Calculated properties

Within DD-PBE0 on HSE06 geometries, the vacancy-fluorine pair (V_La–F_O) in A-La2O3 (charge -3, spin 1/2, on the O site with 4 La at a mean 2.39 Å, about Cs symmetry, nucleus: La with 6 O at 2.38 to 2.73 Å and 1 F at 2.48 Å, with the most spin, mean of 2 alike) (remark: hardly checked against measurements for such a metal; the orbital term is left out, and may be large; the isotropic part lacks core polarization) is found to have an isotropic ¹³⁹La hyperfine coupling a of -6.85 MHz and an axial ¹³⁹La hyperfine coupling b (A∥ = a + 2b) of 5.85 MHz. Indium hopping between interstitial positions in W2N [I41/amd] was studied in DFT (r2SCAN), where its Bader charge of In (in the lowest state) equals -0.19 e, its magnetic moment of In (in the lowest state) equals 0 μB, its relaxation volume (in the lowest state) equals 30.8 Å³, its shortest In-W distance (in the lowest state) equals 2.46 Å and its shortest In-N distance (in the lowest state) equals 2.79 Å. Within LAK on r²SCAN geometries, InAs (F-43m) with Zr on 3.12% of the In sites (5.6×10²⁰ cm⁻³) (periodic array of neutral dopants, at the undoped r2SCAN+rVV10 lattice, site symmetry 222, no spin-orbit coupling) (remark: not checked against measurements; another form is close in energy, and other methods may prefer it; one dopant per cell can't show mixed charge states; dopant states pin the Fermi level, so the carrier count is an estimate) is found to have a number of free electrons per dopant of 0.03. Within harmonic transition-state theory on r²SCAN+rVV10//rev-vdW-DF2, the reaction Ni(CO)4* → Ni(CO)3* + CO* on Ni-terminated δ-Ni2Si(100) (axes b < a < c) precovered with 2.9 N(CH3)2 per nm² (1.05 nm² cell) (remark: the same calculation in rev-vdW-DF2 missed its lab check on clean surfaces' barriers; may include the slab's own magnetism; the layer rearranges into a higher form than its reference, and a lower one may exist; the saddle is mainly another motion than the bond's breaking; may be too fast, as any rise to the separated fragments isn't counted) is found to have a log10 of the reaction probability per collision from the gas (300 °C, if the layer doesn't block it) of 0.0. Within RPBE, the vacancy-nitrogen pair (V_Hf–N_i) in HfAl [Cmcm] (remark: not checked against measurements; a lower pair with a displaced host atom isn't counted; only metastable, as the same atoms are lower as a pair) is found to have a formation energy relative to that of N's most stable site (extreme Hf-rich limit, where a native defect costs no energy) of 3.27 eV, a formation energy relative to that of N's most stable site (extreme Al-rich limit, where a native defect costs no energy) of 2.09 eV and a formation energy relative to that of N's most stable site (chemical potentials midway between their two extremes) of 2.68 eV. the reaction Hf(CpH)Cl* → HfCl* + CpH* on Hf/N-terminated HfN(100) was studied in optB88-vdW//rev-vdW-DF2 (remark: this method puts whole depositions too far uphill), where its reaction energy (each species adsorbed separately) equals 0.92 eV. Within r²SCAN+rVV10, the etch reaction GaF3(s) + 3 NH3(g) → Ga(NH2)3(g) + 3 HF(g) of GaF3 bulk phase [R-3c] is found to have an overall reaction energy per atom removed of 4.37 eV. crystalline InGaZnO4 (R3m) at a substitutional La doping level of 1.4×10²¹/cm³ (Zn-site fraction 11.1%) (crystal with Ga and Zn in separate layers, periodic array of neutral dopants, at the undoped r2SCAN lattice, no spin-orbit coupling) was studied in TASK on r²SCAN geometries (remark: the same calculation in HSE06 missed its lab check), where its computed change in the band gap (undoped host with as many electrons in jellium) equals -0.034 eV, its rise of the absorption edge (undoped host with as many electrons in jellium) equals 1.243 eV, its optical effective mass (undoped host with as many electrons in jellium) equals 0.473 m_e and its unscreened plasma energy (undoped host with as many electrons in jellium) equals 1.99 eV. Within DFT (r2SCAN), wurtzite CdS (P63mc) with an Br-for-S substitution level of 2.78%, 5.5×10²⁰ per cm³ (periodic array of neutral dopants, at the undoped r2SCAN+rVV10 lattice, no spin-orbit coupling) (remark: not checked against measurements) is found to have a dopant scattering potential for electrons (rms matrix element times cell volume, between states 0.47 Å⁻¹ apart and 0.85 eV from the band edge) of 47 eV Å³. B on Ge's site next to P on Ge's site in diamond-cubic Ge [Fd-3m] (at the measured lattice, charge 0, C3v symmetry, local vibrational mode: the 3rd highest of 4, 2-fold degenerate) was studied in DFT (r2SCAN), where its harmonic wavenumber equals 324 cm-1 and its harmonic wavenumber (64-site cell, one k-point) equals 327 cm-1. Within DFT (r2SCAN), an O atom (bonded to 2 In and 2 Ga; 3.92 Å from the defect) at interstitial H (charge -1; as a hydroxyl; nearest metals Ga at 2.4 Å, Ga at 2.5 Å, In at 2.6 Å, In at 2.9 Å and Ga at 3.3 Å) in amorphous In-Ga-Zn oxide (In:Ga:Zn = 3:2:1) (remark: such values missed their lab check; a learned potential made the glass; metals trap two of the electrons, and in HSE06 such forms are almost never as stable as charge +1) is found to have a quadrupole coupling C_Q of ¹⁷O of 2.61 MHz and a field-gradient asymmetry η of 0.26. an O vacancy near the interface of SiO2 deposited on the polar faces of GaN (2.5 Å into the amorphous SiO2 from interface 1, the Ga face, (0001), of GaN against SiO2) was studied in DFT (r2SCAN) (remark: one site in one model; the defect moves or rebonds away from this site; the same calculation in HSE06 missed its lab check), where its transition level above valence band of GaN (+2/0) equals 1.08 eV. Within DFT (PBEsol), the band of the skeletal bend at CH bonded to two C and Ir (mixed with the bend of CH bonded to two C and Ir; skeletal bend at Ir bonded to two C and 9 Ir; the highest in wavenumber of 4 such; 2 modes per cell) at the reacting site after the step RuCp2 → Ru(C5H5)* + C5H5* on uncovered (111) face of iridium (1.0 nm² cell) (remark: such values missed their lab check in r2SCAN+rVV10; the product may have lower forms) is found to have a harmonic wavenumber (intensity-weighted mean) of 745 cm-1. Within hybrid DFT (HSE06), iridium incorporated on the aluminum sublattice (Ir_Al) in alpha-Al2O3 (charge -1, spin 1/2, about C1 symmetry, nucleus: Ir with 6 O at 2.04 to 2.27 Å, part of the defect and with the most spin) (remark: transition-metal guests' couplings missed their lab check; much of the isotropic part may be the PAW potential's error; the PAW potential made test molecules' isotropic parts too large; the orbital term is left out, and may be large; the isotropic part lacks core polarization; in a test radical the isotropic part was over 25% off the all-electron value) is found to have a principal ¹⁹³Ir hyperfine value (smallest in size) of 29.9 MHz, a principal ¹⁹³Ir hyperfine value (middle in size) of -32.6 MHz and a principal ¹⁹³Ir hyperfine value (largest in size) of -34.2 MHz. F_i in a-In-Ga-Zn-O (In:Ga:Zn = 3:1:2) (at a site where it rests at charge -1 as a fluoride ion, with F bonded to In at 2.18 Å, Ga at 2.32 Å, In at 2.34 Å, Zn at 2.50 Å, Fermi level at the conduction band minimum, against ½F2) was studied in HISS (remark: a learned potential made the glass; not checked against measurements; one site in one model), where its formation energy (charge -1) equals -3.52 eV. Within DFT (r2SCAN), S on Si's site with added H near the interface of pseudomorphic Si0.75Ge0.25 on Si(001) (3.3 Å into the Si0.75Ge0.25 from interface 1) (remark: one site in one model; not checked against measurements) is found to have a binding energy (positive if bound) relative to a free H atom (charge +1 before and after) of 2.54 eV, a binding energy (positive if bound) relative to a free H atom (charge 0 before and after) of 2.43 eV, a binding energy (positive if bound) relative to a free H atom (Fermi level at the VBM of Si0.75Ge0.25) of 2.54 eV, a binding energy (positive if bound) relative to a free H atom (Fermi level at mid-gap of Si0.75Ge0.25) of 2.54 eV and a binding energy (positive if bound) relative to a free H atom (Fermi level at the CBM of Si0.75Ge0.25) of 2.43 eV. Within r²SCAN on HSE06 geometries, interstitial rhodium (Rh_i) in wurtzite GaN (charge +1, spin 1, about C3v symmetry, nucleus: Ga with 4 N at 1.94 to 1.96 Å, 3.95 Å from the atom with the most spin, mean of 3 alike) is found to have a quadrupole coupling eQVzz/h of ⁶⁹Ga of 7.11 MHz and a net spin on the atom (in its Voronoi cell) of 0.011 electrons. Within PBEsol on HSE06 geometries, interstitial O (charge 0; 8.1 Å into the Si from the interface; nearest its centre are O at 0.0 Å, Si at 1.6 Å and Si at 1.6 Å) in a stack of SiO2 on Si(001) under 1.5% biaxial compression (remark: atoms' shifts narrowly missed their lab check; one small model of the interface) is found to have an initial-state Si 2p binding-energy shift caused by the defect (mean over 2 atoms 1.6 Å from the defect's centre) of 0.21 eV, an initial-state Si 2p binding-energy shift caused by the defect (one atom 2.9 Å from the defect's centre) of -0.18 eV, an initial-state Si 2p binding-energy shift caused by the defect (one atom 3.0 Å from the defect's centre) of -0.18 eV, an initial-state Si 2p binding-energy shift caused by the defect (one atom 3.1 Å from the defect's centre) of -0.16 eV, an initial-state Si 2p binding-energy shift caused by the defect (mean over 2 atoms 3.2 Å from the defect's centre) of -0.12 eV and an initial-state Si 2p binding-energy shift caused by the defect (one atom 3.3 Å from the defect's centre) of -0.14 eV. Within RPBE on r²SCAN+rVV10 geometries, a polar o-phase (Pca21) Hf0.5Zr0.5O2 (111) layer between two grounded Pt (111) contacts (6 cation planes thick, ordered alloy, fcc Pt strained to fit the film, abrupt single-domain model, polarization counted from cubic fluorite, with 1/2 O added for each outermost cation at its top interface, polarized toward the top interface) (remark: not checked against measurements; an electrode reconstructed; the film became distorted at an interface; an electrode reconstructed in the reference capacitor) is found to have a shift of the top interface's electron barrier from the stoichiometric interface's of 1.08 eV. Within harmonic transition-state theory on rev-vdW-DF2, the splitting of surface-bound WOF4 into adsorbed WOF3 and one fluorine adatom on the silicon-terminated (112) face of tetragonal WSi2 precovered with 12.1 oxygen atoms per square nanometer (1.24 nm² cell) (remark: this method missed its lab check on clean surfaces' barriers; the surface itself rearranges; an adsorbed state may be short-lived; it may split as it lands; the barrier may be too high, as the path starts above the reactants' lowest state; the layer rearranges into a higher form than its reference, and a lower one may exist; may include a further rebuilding of the surface; DFT didn't follow the whole path; an earlier saddle may be higher) is found to have a log10 of the forward rate constant in s⁻¹ (200 °C) of 1.6, a log10 of the forward rate constant in s⁻¹ (300 °C) of 3.5 and a log10 of the forward rate constant in s⁻¹ (400 °C) of 4.9. Within HSE06-D3(BJ)//r²SCAN+rVV10 with a CCSD(T) cluster correction, the reaction O-GeF3* + H2O → O-GeF2(OH)* + HF (co-reactant's ligand exchange; following O-H* + GeF4 → O-GeF3* + HF; the grafted Ge is bonded to one O of the surface) on α-cristobalite SiO2(101) slab with 4.9 single Si–OH groups per square nanometer of surface (1.63 nm² cell) (remark: r2SCAN+rVV10 missed its lab check on barriers; a higher saddle may lie on the way) is found to have an activation barrier (from the adsorbed state) of 0.53 eV, a transition-state energy (relative to the separated reactants) of -0.09 eV, a reverse barrier (from the adsorbed products) of 0.57 eV and an overall barrier (largest rise from any state to a later one, desorption included) of 0.61 eV. Within LDA on r²SCAN+rVV10 geometries, a free-standing (001) film of 6 cation layers cut from polar orthorhombic (Pca21) ZrO2 (polar axis c, 1×2 cell, with 2 × (OH⁻ added on the positive face and H⁺ added on the negative face), doped with 1 Sn for Zr per 53 Å² cell, dopants in the outermost cation layer at the polarization's positive face) (remark: not checked against measurements) is found to have a solution energy (taking up rutile SnO2 and giving off monoclinic ZrO2) of -0.143 eV per Sn. Within PBEsol (partly with r²SCAN force constants) + T-matrix and Boltzmann transport, chromium incorporated on the aluminum sublattice (Cr_Al) in zinc-blende AlP [F-43m] (charge +1, 2 unpaired electrons, no free-carrier scattering, 1e20 defects/cm³) (remark: the same calculation in r2SCAN missed its lab check on dopants that give free carriers; the defect's scattering is probably a little low; leaves out scattering by the defect's spin or reorientation) is found to have a mean phonon-defect scattering rate from the force-constant change alone (1 THz) of 0.089 ns⁻¹, a mean phonon-defect scattering rate from the force-constant change alone (1.5 THz) of 0.52 ns⁻¹, a mean phonon-defect scattering rate from the force-constant change alone (2 THz) of 1.9 ns⁻¹, a mean phonon-defect scattering rate from the force-constant change alone (3 THz) of 13 ns⁻¹, a mean phonon-defect scattering rate from the force-constant change alone (4 THz) of 35 ns⁻¹ and a mean phonon-defect scattering rate from the force-constant change alone (6 THz) of 47 ns⁻¹. Vacancy-mediated migration of zinc in Ta2N [P-31m] (on Ta's site, paired with a vacancy of Ta) was studied in DFT (r2SCAN), where its Bader charge of Zn (in the lowest state) equals 0.23 e, its magnetic moment of Zn (in the lowest state) equals 0 μB, its relaxation volume (in the lowest state) equals -4.9 Å³, its shortest Zn-N distance (in the lowest state) equals 2.25 Å and its shortest Zn-Ta distance (in the lowest state) equals 2.83 Å.